Relaxed structures from a DFT study of Ga on Si's site at the Si core of the basal 90° Shockley partial in SiC (P63mc)

They can include metastable forms and reference structures, such as a clean host or a free molecule. Learned potentials proposed many of the starting structures, and made any amorphous part.

The defect in the dipole's cell (C448GaSi447, charge -1), relaxed in r2SCAN:
896
Lattice="19.5304 -20.1947 -1.4829 17.7455 20.1947 1.5496 0 0 12.3107" pbc="T T T"
C 7.012 -2.979 -0.085
Si 5.332 -2.255 -0.105
C 19.103 -17.968 -0.037
Si 20.901 -17.345 -0.037
C 15.69 -15.425 -0.016
C 20.984 -15.45 -0.012
Si 17.463 -14.801 -0.01
Si 22.776 -14.826 -0.005
C 17.501 -12.908 0.012
C 22.815 -12.92 0.022
Si 15.737 -12.276 0.014
Si 21.042 -12.286 0.02
Si 26.389 -12.314 0.046
C 10.431 -10.415 0.024
C 15.739 -10.396 0.033
C 21.052 -10.39 0.04
Si 13.965 -9.779 0.033
Si 19.273 -9.76 0.041
Si 24.619 -9.747 0.05
C 8.649 -7.951 0.005
Si 10.419 -7.357 0.038
C 31.811 -5.316 0.027
Si 6.933 -4.854 -0.033
Si 28.179 -4.575 0.036
C 33.735 -2.811 -0.009
C 28.169 -2.601 0.001
Si 31.968 -2.15 -0.024
C 26.398 -10.396 0.052
C 13.943 -7.9 0.052
C 19.251 -7.864 0.061
C 24.615 -7.83 0.065
C 29.97 -7.824 0.052
Si 15.696 -7.259 0.061
Si 21.022 -7.23 0.067
Si 26.399 -7.177 0.067
C 10.413 -5.507 0.062
C 15.645 -5.375 0.086
C 20.968 -5.339 0.089
C 26.383 -5.256 0.081
Si 12.138 -4.819 0.085
Si 17.392 -4.728 0.092
Si 22.737 -4.693 0.096
C 12.084 -2.934 0.133
C 17.278 -2.836 0.116
C 22.62 -2.8 0.126
Si 15.481 -2.219 0.126
Si 20.792 -2.187 0.121
Si 26.225 -2.075 0.133
C 20.576 -0.305 0.14
Si 18.769 0.323 0.13
Si 10.32 -2.408 0.156
C 15.255 -0.335 0.154
Si 13.427 0.278 0.199
Si 24.046 0.37 0.197
C 25.841 -0.221 0.302
C 9.898 -0.573 0.452
C 8.31 -0.558 1.1
C 29.621 -0.195 1.302
C 4.437 -2.874 1.446
Si 7.89 -2.392 1.442
Si 2.713 -2.212 1.448
C 2.932 -0.315 1.409
Si 4.76 0.293 1.363
Si 31.412 0.386 1.423
C 4.938 2.186 1.428
Si 6.778 2.768 1.437
Si 18.245 -17.332 1.504
C 23.657 -15.47 1.53
C 18.329 -15.44 1.525
Si 14.833 -14.777 1.527
Si 20.11 -14.812 1.531
C 14.859 -12.894 1.548
Si 7.765 -7.352 1.538
C 7.78 -5.494 1.521
C 30.999 -2.759 1.529
Si 34.67 -2.186 1.523
Si 29.209 -2.051 1.5
C 34.88 -0.29 1.486
Si 36.684 0.334 1.498
C 31.587 2.275 1.496
Si 33.361 2.882 1.51
Si 28.166 3.021 1.525
C 6.82 4.677 1.494
C 28.179 4.868 1.54
Si 29.948 5.451 1.538
Si 10.427 10.439 1.544
C 15.798 12.31 1.529
C 21.099 12.285 1.533
Si 17.586 12.929 1.526
Si 22.87 12.884 1.534
Si 12.241 12.975 1.528
C 17.643 14.825 1.504
C 22.908 14.764 1.51
Si 14.1 15.485 1.502
Si 19.436 15.451 1.499
C 19.554 17.352 1.468
Si 17.811 17.995 1.468
C 20.152 -12.912 1.554
C 25.488 -12.944 1.577
Si 13.092 -12.272 1.55
Si 18.384 -12.283 1.555
Si 23.712 -12.294 1.567
C 13.092 -10.406 1.567
C 18.39 -10.394 1.575
C 23.725 -10.389 1.584
Si 11.316 -9.807 1.564
Si 16.614 -9.765 1.576
Si 21.942 -9.754 1.583
Si 27.29 -9.746 1.595
C 11.304 -7.945 1.576
C 16.589 -7.875 1.597
C 21.928 -7.851 1.602
C 27.295 -7.818 1.602
Si 13.054 -7.298 1.592
Si 18.352 -7.243 1.603
Si 23.706 -7.209 1.608
Si 29.079 -7.17 1.59
C 13.02 -5.424 1.62
C 18.295 -5.356 1.626
C 23.665 -5.311 1.628
C 29.092 -5.235 1.577
Si 9.541 -4.918 1.602
Si 14.752 -4.753 1.63
Si 20.053 -4.714 1.632
Si 30.925 -4.66 1.563
Si 25.445 -4.645 1.631
C 10.509 2.085 1.649
C 21.25 2.225 1.647
C 26.431 2.389 1.638
Si 12.303 2.769 1.648
Si 17.701 2.837 1.641
Si 22.986 2.878 1.646
C 12.235 4.672 1.605
C 17.613 4.723 1.612
C 22.921 4.76 1.611
Si 8.627 5.288 1.561
Si 14.02 5.331 1.604
Si 19.379 5.364 1.608
Si 24.662 5.433 1.596
C 8.635 7.22 1.555
C 13.987 7.238 1.579
C 19.336 7.253 1.584
C 24.643 7.301 1.578
C 29.956 7.32 1.558
Si 12.202 7.865 1.57
Si 17.557 7.878 1.579
Si 22.866 7.897 1.579
Si 28.179 7.922 1.562
C 12.199 9.778 1.551
C 17.543 9.769 1.557
C 22.857 9.768 1.563
Si 15.773 10.406 1.551
Si 21.085 10.394 1.556
Si 26.396 10.38 1.566
C 9.558 -3.087 1.667
C 14.652 -2.86 1.662
C 19.934 -2.822 1.657
C 25.351 -2.747 1.669
Si 12.868 -2.261 1.682
Si 18.125 -2.202 1.657
Si 23.486 -2.156 1.67
C 17.92 -0.318 1.671
C 23.219 -0.28 1.722
Si 16.106 0.309 1.683
Si 21.418 0.338 1.683
C 15.937 2.2 1.651
C 12.577 -0.378 1.765
Si 10.705 0.185 1.892
Si 26.623 0.544 1.884
Si 7.492 0.207 2.747
Si 28.832 0.548 2.805
C 5.621 -0.357 2.873
C 19.103 -17.968 3.041
Si 20.901 -17.345 3.041
Si 6.933 -4.854 3.046
C 7.012 -2.978 2.993
Si 5.333 -2.253 2.973
C 32.237 -0.263 2.976
Si 2.073 0.322 2.957
Si 34.036 0.349 3.02
C 7.685 2.106 2.967
C 2.241 2.215 2.98
C 34.206 2.24 3.046
C 29.009 2.394 3.041
Si 4.056 2.827 2.975
Si 30.767 2.943 3.043
Si 5.93 5.333 3.034
C 14.974 14.842 3.044
C 20.288 14.81 3.043
Si 22.069 15.42 3.041
Si 16.779 15.464 3.039
C 16.895 17.365 3.012
C 15.69 -15.425 3.062
C 20.984 -15.45 3.066
Si 17.463 -14.801 3.068
Si 22.776 -14.826 3.073
C 17.5 -12.908 3.09
C 22.815 -12.92 3.1
Si 15.737 -12.276 3.091
Si 21.042 -12.286 3.098
Si 26.389 -12.314 3.124
C 10.437 -10.415 3.098
C 15.738 -10.397 3.11
C 21.052 -10.391 3.118
C 26.398 -10.396 3.13
Si 13.964 -9.779 3.11
Si 19.273 -9.76 3.119
Si 24.619 -9.747 3.127
C 8.65 -7.951 3.082
C 13.943 -7.9 3.129
C 19.251 -7.864 3.139
C 24.615 -7.83 3.143
C 29.971 -7.824 3.129
Si 10.419 -7.357 3.115
Si 15.696 -7.259 3.139
Si 21.022 -7.23 3.145
Si 26.399 -7.177 3.144
C 10.414 -5.507 3.139
C 31.812 -5.316 3.104
Si 28.18 -4.575 3.114
C 33.736 -2.811 3.068
C 28.169 -2.601 3.079
Si 31.969 -2.15 3.053
Si 9.544 2.693 3.139
C 9.527 4.627 3.119
C 14.933 4.708 3.149
C 25.546 4.831 3.136
C 30.813 4.816 3.071
Si 11.32 5.297 3.134
Si 16.709 5.353 3.145
Si 22.029 5.384 3.147
Si 27.299 5.467 3.091
C 11.308 7.22 3.111
C 16.665 7.249 3.119
C 21.995 7.267 3.122
C 27.296 7.327 3.099
Si 9.53 7.866 3.095
Si 14.883 7.873 3.114
Si 20.215 7.884 3.119
Si 25.518 7.914 3.114
C 9.534 9.789 3.084
C 14.871 9.772 3.09
C 20.205 9.767 3.085
C 25.513 9.774 3.105
Si 13.101 10.416 3.085
Si 18.436 10.4 3.091
Si 23.734 10.385 3.103
C 13.124 12.329 3.069
C 18.456 12.299 3.069
C 23.74 12.26 3.079
Si 14.921 12.944 3.065
Si 20.236 12.915 3.071
C 15.645 -5.375 3.164
C 20.968 -5.339 3.167
C 26.383 -5.256 3.159
Si 12.139 -4.819 3.163
Si 17.392 -4.728 3.169
Si 22.737 -4.693 3.174
C 12.085 -2.934 3.211
C 17.277 -2.836 3.194
C 22.62 -2.8 3.204
Si 10.321 -2.408 3.234
Si 15.481 -2.219 3.204
Si 20.792 -2.187 3.198
Si 26.225 -2.075 3.211
C 15.255 -0.335 3.231
C 20.576 -0.305 3.218
Si 18.769 0.323 3.208
C 13.244 2.17 3.2
C 18.605 2.212 3.184
C 23.867 2.259 3.191
Si 15.019 2.818 3.185
Si 20.357 2.85 3.18
Si 25.569 2.971 3.175
C 20.276 4.731 3.15
Si 13.427 0.278 3.277
Si 24.046 0.37 3.274
C 25.841 -0.221 3.379
C 9.898 -0.573 3.529
C 8.311 -0.557 4.177
C 29.621 -0.195 4.379
Si 4.76 0.293 4.441
C 4.438 -2.869 4.523
Si 7.891 -2.39 4.518
Si 2.713 -2.212 4.526
C 2.931 -0.314 4.487
Si 31.412 0.386 4.501
C 4.938 2.186 4.506
Si 6.778 2.768 4.515
C 19.553 17.358 4.542
Si 17.811 17.998 4.545
C 18.006 19.895 4.519
Si 18.245 -17.332 4.582
C 23.657 -15.47 4.608
C 18.329 -15.44 4.603
Si 14.833 -14.777 4.604
Si 20.11 -14.812 4.608
C 14.859 -12.894 4.626
C 20.152 -12.912 4.632
Si 13.092 -12.272 4.628
Si 18.383 -12.283 4.633
Si 23.712 -12.294 4.645
C 13.091 -10.406 4.645
Si 11.315 -9.807 4.643
Si 7.762 -7.353 4.616
C 7.782 -5.493 4.598
Si 30.925 -4.66 4.64
C 30.999 -2.759 4.606
Si 34.671 -2.186 4.601
Si 29.209 -2.051 4.577
C 34.88 -0.29 4.564
Si 36.684 0.334 4.576
C 31.587 2.275 4.574
Si 33.36 2.882 4.587
Si 28.166 3.02 4.602
C 6.82 4.678 4.571
C 28.18 4.867 4.617
Si 8.627 5.288 4.639
Si 29.948 5.451 4.615
C 8.635 7.22 4.633
C 29.957 7.319 4.635
Si 12.204 7.865 4.648
Si 28.181 7.922 4.639
C 12.203 9.779 4.629
C 17.53 9.77 4.624
C 22.856 9.769 4.642
Si 10.429 10.439 4.622
Si 15.77 10.406 4.624
Si 21.074 10.388 4.633
Si 26.404 10.379 4.641
C 15.797 12.31 4.606
C 21.097 12.284 4.612
Si 17.588 12.929 4.607
Si 22.868 12.881 4.617
Si 12.242 12.974 4.606
C 17.643 14.827 4.58
C 22.908 14.764 4.589
Si 14.101 15.484 4.58
Si 19.434 15.459 4.574
C 25.488 -12.944 4.655
C 18.389 -10.394 4.653
C 23.725 -10.389 4.661
Si 16.614 -9.765 4.654
Si 21.942 -9.754 4.661
Si 27.291 -9.746 4.672
C 11.304 -7.945 4.654
C 16.589 -7.875 4.674
C 21.928 -7.851 4.68
C 27.295 -7.818 4.679
Si 13.053 -7.299 4.67
Si 18.352 -7.243 4.681
Si 23.706 -7.209 4.685
Si 29.08 -7.17 4.667
C 13.02 -5.424 4.698
C 18.295 -5.356 4.704
C 23.665 -5.311 4.706
C 29.092 -5.235 4.654
Si 9.542 -4.918 4.679
Si 14.752 -4.753 4.707
Si 20.053 -4.714 4.71
Si 25.445 -4.645 4.709
C 9.559 -3.086 4.744
C 14.652 -2.86 4.74
C 19.934 -2.822 4.734
C 25.351 -2.746 4.747
Si 18.125 -2.201 4.735
Si 23.486 -2.156 4.748
C 17.92 -0.318 4.749
C 10.51 2.085 4.726
C 15.936 2.199 4.729
C 21.249 2.227 4.725
C 26.431 2.387 4.715
Si 12.304 2.769 4.726
Si 17.7 2.836 4.719
Si 22.986 2.879 4.724
C 12.236 4.672 4.682
C 17.611 4.72 4.689
C 22.921 4.76 4.689
Si 14.021 5.332 4.682
Si 19.377 5.362 4.682
Si 24.662 5.433 4.675
C 13.989 7.239 4.657
C 19.331 7.24 4.652
C 24.644 7.301 4.656
Si 17.558 7.88 4.653
Si 22.865 7.9 4.662
Si 12.868 -2.261 4.76
C 12.578 -0.378 4.842
C 23.218 -0.28 4.799
Si 16.106 0.308 4.761
Si 21.418 0.339 4.761
Si 10.705 0.186 4.97
Si 26.623 0.543 4.961
Si 7.493 0.207 5.825
Si 28.832 0.548 5.883
C 5.621 -0.356 5.952
Si 2.073 0.322 6.035
C 7.685 2.107 6.045
C 19.103 -17.968 6.118
Si 20.901 -17.345 6.118
C 15.69 -15.425 6.139
C 20.984 -15.45 6.143
Si 17.463 -14.801 6.145
Si 6.937 -4.846 6.122
C 7.016 -2.971 6.07
C 33.736 -2.811 6.146
Si 5.334 -2.253 6.051
Si 31.969 -2.15 6.131
C 32.237 -0.263 6.053
Si 34.036 0.349 6.098
C 2.241 2.215 6.058
C 34.206 2.24 6.124
C 29.009 2.394 6.119
Si 4.056 2.827 6.053
Si 30.767 2.943 6.121
C 30.813 4.816 6.149
Si 5.93 5.333 6.112
C 20.155 9.732 6.088
C 13.125 12.329 6.147
C 18.458 12.299 6.145
Si 14.922 12.943 6.143
C 14.976 14.842 6.122
C 20.284 14.828 6.111
Si 22.069 15.425 6.119
Si 16.782 15.464 6.117
C 16.896 17.365 6.09
Si 22.776 -14.826 6.151
C 17.5 -12.908 6.168
C 22.815 -12.92 6.177
Si 15.737 -12.276 6.169
Si 21.042 -12.286 6.176
Si 26.389 -12.314 6.201
C 10.435 -10.416 6.179
C 15.738 -10.397 6.188
C 21.052 -10.391 6.195
C 26.398 -10.396 6.207
Si 13.964 -9.779 6.188
Si 19.272 -9.76 6.196
Si 24.619 -9.747 6.205
C 8.65 -7.952 6.16
C 13.942 -7.901 6.207
C 19.251 -7.864 6.216
C 24.615 -7.83 6.221
C 29.971 -7.824 6.207
Si 10.418 -7.358 6.193
Si 15.696 -7.259 6.216
Si 21.022 -7.23 6.222
Si 26.399 -7.177 6.222
C 10.414 -5.507 6.217
C 15.645 -5.376 6.242
C 20.968 -5.339 6.244
C 26.383 -5.256 6.237
C 31.812 -5.316 6.182
Si 12.138 -4.82 6.24
Si 17.392 -4.728 6.247
Si 28.18 -4.575 6.192
C 28.169 -2.601 6.157
Si 9.544 2.693 6.217
C 9.527 4.627 6.196
C 14.935 4.709 6.227
C 20.275 4.735 6.229
C 25.548 4.826 6.211
Si 11.32 5.297 6.211
Si 16.711 5.355 6.223
Si 22.029 5.389 6.224
Si 27.3 5.466 6.168
C 11.309 7.221 6.189
C 16.67 7.251 6.198
C 21.995 7.268 6.201
C 27.3 7.324 6.176
Si 9.531 7.866 6.173
Si 14.887 7.874 6.192
Si 20.212 7.893 6.185
Si 25.522 7.914 6.192
C 9.535 9.789 6.161
C 14.878 9.773 6.171
C 25.531 9.773 6.174
Si 13.105 10.416 6.165
Si 18.441 10.395 6.156
Si 23.747 10.379 6.187
C 23.741 12.259 6.158
Si 20.239 12.931 6.153
Si 22.737 -4.693 6.251
C 12.085 -2.934 6.289
C 17.277 -2.836 6.272
C 22.62 -2.8 6.282
Si 10.321 -2.408 6.311
Si 15.481 -2.219 6.281
Si 20.792 -2.186 6.276
Si 26.225 -2.075 6.288
C 15.255 -0.335 6.309
C 20.576 -0.305 6.295
Si 18.769 0.323 6.286
C 13.245 2.17 6.278
C 18.605 2.213 6.262
C 23.867 2.258 6.269
Si 15.019 2.819 6.262
Si 20.357 2.854 6.259
Si 25.57 2.969 6.252
Si 13.427 0.279 6.354
Si 24.046 0.37 6.352
C 25.841 -0.221 6.457
C 9.898 -0.573 6.607
C 8.311 -0.555 7.257
C 29.621 -0.195 7.457
Si 4.76 0.293 7.519
C 4.438 -2.869 7.603
Si 7.891 -2.389 7.597
Si 2.713 -2.212 7.605
C 2.931 -0.314 7.565
C 34.88 -0.29 7.642
Si 31.411 0.386 7.579
C 4.938 2.186 7.584
Si 6.778 2.768 7.593
C 6.82 4.678 7.649
C 19.554 17.356 7.623
Si 17.812 17.997 7.623
C 18.006 19.895 7.596
Si 18.245 -17.332 7.66
C 23.657 -15.47 7.686
C 18.329 -15.44 7.681
Si 14.833 -14.777 7.682
Si 20.11 -14.811 7.686
C 14.859 -12.894 7.704
C 20.152 -12.912 7.71
C 25.488 -12.944 7.732
Si 13.092 -12.272 7.706
Si 18.383 -12.283 7.71
Si 23.712 -12.294 7.722
C 13.091 -10.406 7.723
C 18.389 -10.394 7.731
C 23.725 -10.389 7.739
Si 11.315 -9.807 7.722
Si 16.614 -9.765 7.731
Si 21.942 -9.754 7.739
Si 27.291 -9.746 7.75
C 11.304 -7.945 7.732
Si 7.762 -7.353 7.692
Si 13.053 -7.299 7.748
Si 29.08 -7.17 7.745
C 7.782 -5.493 7.676
C 29.092 -5.235 7.732
Si 30.925 -4.66 7.718
C 30.999 -2.759 7.684
Si 34.671 -2.186 7.678
Si 29.209 -2.051 7.655
Si 36.684 0.334 7.653
C 31.587 2.275 7.652
Si 33.36 2.882 7.665
Si 28.166 3.02 7.68
C 28.18 4.867 7.696
Si 8.627 5.288 7.716
Si 29.948 5.451 7.693
C 8.635 7.22 7.711
C 13.99 7.239 7.734
C 19.339 7.258 7.739
C 24.657 7.285 7.733
C 29.957 7.319 7.714
Si 12.205 7.865 7.725
Si 17.564 7.884 7.734
Si 22.882 7.903 7.734
Si 28.181 7.921 7.718
C 22.959 9.734 7.718
C 12.204 9.779 7.706
C 17.55 9.772 7.712
Si 10.429 10.439 7.699
Si 15.782 10.406 7.706
Ga 21.085 10.4 7.713
Si 26.399 10.378 7.721
C 15.799 12.31 7.685
C 21.099 12.394 7.686
Si 17.591 12.925 7.682
Si 22.861 12.899 7.689
Si 12.243 12.974 7.683
C 17.645 14.825 7.66
C 22.92 14.783 7.665
Si 14.101 15.484 7.657
Si 19.438 15.455 7.655
C 16.589 -7.875 7.752
C 21.928 -7.851 7.758
C 27.295 -7.818 7.757
Si 18.352 -7.243 7.758
Si 23.706 -7.209 7.763
C 13.02 -5.425 7.775
C 18.295 -5.356 7.782
C 23.665 -5.311 7.784
Si 9.541 -4.918 7.758
Si 14.752 -4.753 7.785
Si 20.053 -4.714 7.788
Si 25.445 -4.645 7.787
C 9.559 -3.086 7.822
C 14.652 -2.86 7.818
C 19.934 -2.822 7.812
C 25.351 -2.746 7.825
Si 12.868 -2.26 7.837
Si 18.125 -2.201 7.812
Si 23.486 -2.156 7.825
C 17.92 -0.317 7.826
Si 16.106 0.309 7.839
Si 21.418 0.339 7.838
C 10.51 2.085 7.804
C 15.938 2.201 7.806
C 21.249 2.228 7.802
C 26.431 2.387 7.794
Si 12.304 2.77 7.803
Si 17.701 2.839 7.796
Si 22.986 2.879 7.801
C 12.236 4.672 7.76
C 17.614 4.725 7.767
C 22.922 4.759 7.766
Si 14.021 5.332 7.759
Si 19.38 5.372 7.763
Si 24.668 5.427 7.752
C 12.578 -0.378 7.92
C 23.218 -0.28 7.877
Si 10.705 0.185 8.048
Si 26.623 0.544 8.039
Si 7.493 0.208 8.903
C 5.621 -0.357 9.03
Si 28.832 0.548 8.961
C 7.012 -2.978 9.148
Si 5.333 -2.253 9.128
C 32.237 -0.263 9.131
Si 2.073 0.322 9.112
C 7.685 2.107 9.123
C 2.241 2.215 9.136
Si 4.056 2.827 9.13
C 19.103 -17.968 9.196
Si 20.901 -17.345 9.196
C 15.69 -15.424 9.217
C 20.984 -15.45 9.221
Si 17.463 -14.801 9.223
Si 22.776 -14.826 9.228
C 17.5 -12.908 9.245
Si 15.737 -12.276 9.247
C 8.65 -7.951 9.239
Si 6.933 -4.854 9.198
C 33.736 -2.811 9.224
C 28.169 -2.601 9.234
Si 31.968 -2.15 9.209
Si 34.036 0.349 9.175
C 34.206 2.24 9.202
C 29.009 2.394 9.197
Si 30.767 2.943 9.199
C 30.813 4.816 9.227
Si 5.93 5.333 9.189
Si 27.3 5.466 9.246
C 9.535 9.789 9.238
C 14.878 9.773 9.249
Si 13.105 10.416 9.242
Si 23.748 10.379 9.244
C 13.125 12.329 9.225
C 18.458 12.299 9.226
C 23.74 12.259 9.232
Si 14.922 12.943 9.22
Si 20.239 12.931 9.214
C 14.976 14.842 9.199
C 20.283 14.828 9.208
Si 22.069 15.425 9.194
Si 16.782 15.464 9.194
C 16.896 17.365 9.168
C 22.815 -12.92 9.255
Si 21.042 -12.286 9.253
Si 26.389 -12.314 9.279
C 10.437 -10.415 9.26
C 15.738 -10.396 9.266
C 21.052 -10.39 9.273
C 26.398 -10.396 9.285
Si 13.964 -9.779 9.266
Si 19.273 -9.76 9.274
Si 24.619 -9.747 9.282
C 13.943 -7.9 9.285
C 19.251 -7.864 9.294
C 24.615 -7.83 9.298
C 29.971 -7.824 9.285
Si 10.419 -7.357 9.271
Si 15.696 -7.259 9.294
Si 21.022 -7.23 9.3
Si 26.399 -7.177 9.3
C 10.414 -5.507 9.295
C 15.645 -5.375 9.319
C 20.968 -5.339 9.322
C 26.383 -5.256 9.314
C 31.812 -5.316 9.26
Si 12.139 -4.819 9.318
Si 17.392 -4.728 9.325
Si 22.737 -4.692 9.329
Si 28.18 -4.575 9.269
C 17.277 -2.836 9.349
C 18.605 2.213 9.34
C 23.867 2.258 9.347
Si 9.544 2.693 9.295
Si 15.019 2.819 9.34
Si 20.357 2.854 9.336
Si 25.57 2.969 9.332
C 9.527 4.627 9.274
C 14.935 4.709 9.305
C 20.275 4.736 9.308
C 25.548 4.827 9.293
Si 11.32 5.297 9.289
Si 16.711 5.355 9.301
Si 22.029 5.388 9.3
C 11.309 7.221 9.266
C 16.67 7.251 9.277
C 21.995 7.268 9.276
C 27.3 7.324 9.256
Si 9.531 7.866 9.25
Si 14.887 7.874 9.27
Si 20.211 7.891 9.286
Si 25.522 7.914 9.266
C 20.154 9.731 9.342
C 25.531 9.773 9.271
Si 18.441 10.394 9.261
C 12.085 -2.934 9.366
C 22.62 -2.8 9.359
Si 10.321 -2.408 9.389
Si 15.481 -2.219 9.359
Si 20.792 -2.186 9.354
Si 26.225 -2.075 9.366
C 15.255 -0.335 9.386
C 20.576 -0.305 9.373
Si 13.427 0.279 9.432
Si 18.769 0.323 9.363
Si 24.046 0.37 9.43
C 13.245 2.17 9.355
C 25.841 -0.221 9.535
C 9.898 -0.573 9.685
C 8.31 -0.558 10.333
C 29.621 -0.195 10.535
C 2.932 -0.315 10.643
Si 4.76 0.293 10.596
Si 18.245 -17.332 10.737
C 4.437 -2.874 10.679
Si 7.89 -2.392 10.674
Si 2.713 -2.212 10.683
Si 29.209 -2.05 10.733
C 34.88 -0.29 10.72
Si 36.684 0.334 10.731
Si 31.411 0.386 10.656
C 4.938 2.186 10.661
C 31.587 2.275 10.73
Si 6.778 2.768 10.671
Si 33.36 2.882 10.743
C 6.82 4.678 10.727
C 17.643 14.827 10.739
C 22.908 14.764 10.742
Si 14.101 15.484 10.735
Si 19.434 15.459 10.735
C 19.553 17.358 10.704
Si 17.81 17.998 10.702
C 18.006 19.895 10.674
C 23.657 -15.47 10.763
C 18.329 -15.44 10.758
Si 14.833 -14.777 10.76
Si 20.11 -14.811 10.764
C 14.859 -12.894 10.782
C 20.152 -12.912 10.787
C 25.488 -12.944 10.81
Si 13.092 -12.272 10.784
Si 18.384 -12.283 10.788
Si 23.712 -12.294 10.8
C 13.092 -10.406 10.802
C 18.39 -10.394 10.808
C 23.725 -10.389 10.817
Si 11.316 -9.807 10.8
Si 16.614 -9.765 10.809
Si 21.942 -9.754 10.816
Si 27.29 -9.746 10.827
C 11.304 -7.944 10.81
C 16.589 -7.875 10.83
C 21.928 -7.851 10.835
C 27.295 -7.818 10.835
Si 7.765 -7.352 10.77
Si 13.054 -7.298 10.826
Si 18.352 -7.243 10.836
Si 23.706 -7.209 10.841
Si 29.079 -7.17 10.823
C 7.78 -5.494 10.753
C 29.092 -5.235 10.81
Si 9.541 -4.918 10.835
Si 30.925 -4.66 10.795
C 30.999 -2.759 10.761
Si 34.67 -2.186 10.756
Si 28.166 3.02 10.758
C 12.236 4.672 10.838
C 17.611 4.72 10.846
C 22.921 4.76 10.844
C 28.18 4.867 10.774
Si 8.627 5.288 10.794
Si 14.021 5.332 10.837
Si 19.377 5.362 10.845
Si 24.662 5.433 10.828
Si 29.948 5.451 10.771
C 8.635 7.22 10.788
C 13.989 7.239 10.812
C 19.332 7.24 10.827
C 24.644 7.301 10.81
C 29.957 7.319 10.792
Si 12.204 7.865 10.803
Si 17.558 7.88 10.815
Si 22.865 7.899 10.808
Si 28.181 7.922 10.796
C 12.203 9.779 10.783
C 17.529 9.77 10.8
C 22.856 9.768 10.794
Si 10.429 10.439 10.777
Si 15.77 10.406 10.789
Si 21.074 10.388 10.79
Si 26.404 10.379 10.801
C 15.797 12.31 10.763
C 21.097 12.283 10.764
Si 17.588 12.928 10.757
Si 22.868 12.881 10.762
Si 12.242 12.974 10.761
C 13.02 -5.424 10.853
C 18.295 -5.356 10.859
C 23.665 -5.311 10.861
Si 14.752 -4.752 10.863
Si 20.053 -4.714 10.865
Si 25.445 -4.645 10.864
C 9.558 -3.087 10.899
C 14.652 -2.86 10.896
C 19.934 -2.822 10.889
C 25.351 -2.746 10.902
Si 12.868 -2.26 10.915
Si 18.125 -2.201 10.89
Si 23.486 -2.156 10.903
C 17.92 -0.318 10.904
Si 16.106 0.308 10.916
Si 21.418 0.339 10.916
C 10.509 2.085 10.882
C 15.936 2.199 10.884
C 21.249 2.227 10.88
C 26.431 2.387 10.872
Si 12.304 2.769 10.881
Si 17.7 2.836 10.874
Si 22.986 2.879 10.879
C 12.577 -0.378 10.998
C 23.218 -0.28 10.955
Si 10.705 0.185 11.125
Si 26.623 0.543 11.117
Si 7.492 0.206 11.98
Si 28.833 0.548 12.039
C 5.621 -0.359 12.107
C 32.237 -0.263 12.209
Si 2.074 0.322 12.19
C 7.685 2.106 12.2
C 2.241 2.215 12.213
Si 4.056 2.827 12.208
C 16.894 17.365 12.246
Si 34.036 0.349 12.253
C 34.206 2.24 12.279
C 29.009 2.394 12.275
Si 30.767 2.943 12.276
C 30.813 4.816 12.304
Si 5.93 5.333 12.267
Si 27.299 5.467 12.323
C 11.308 7.22 12.343
C 27.296 7.327 12.333
Si 9.53 7.866 12.328
Si 14.882 7.873 12.349
Si 25.518 7.914 12.344
C 9.534 9.789 12.316
C 14.871 9.772 12.329
C 20.205 9.767 12.345
C 25.513 9.774 12.339
Si 13.101 10.416 12.321
Si 18.436 10.4 12.326
Si 23.734 10.385 12.327
C 13.124 12.329 12.303
C 18.456 12.299 12.303
C 23.74 12.26 12.311
Si 14.921 12.944 12.298
Si 20.236 12.915 12.296
C 14.974 14.842 12.278
C 20.288 14.81 12.277
Si 22.069 15.42 12.272
Si 16.779 15.464 12.272
C 13.244 2.17 12.433
C 18.605 2.212 12.417
C 23.867 2.259 12.424
Si 9.544 2.692 12.372
Si 15.019 2.818 12.418
Si 20.357 2.85 12.415
Si 25.569 2.971 12.408
C 9.527 4.627 12.351
C 14.933 4.708 12.383
C 20.276 4.731 12.386
C 25.546 4.831 12.369
Si 11.32 5.297 12.366
Si 16.709 5.353 12.379
Si 22.029 5.384 12.378
C 16.665 7.249 12.356
C 21.995 7.267 12.355
Si 20.215 7.884 12.352
C 18.007 19.894 13.752
